Computed values

AM05 run on ordered PbSe0.5Te0.5 (space group R-3m) (remark: doubtful: it includes the strain energy of another functional's geometry) finished: ΔEf = -0.44 eV atom⁻¹
HSE06 run on AgAlPt2F12 (space group P-1) finished: calculated band gap = 2.84 eV
PBE run on PtNi5 (space group P2/m), +0.75% uniaxial strain along [010] finished: mean atomic volume = 11.9 A^3/atom
PBE run on Li2SbNbO6 (space group R3) finished: mean atomic volume = 10.7 A^3/atom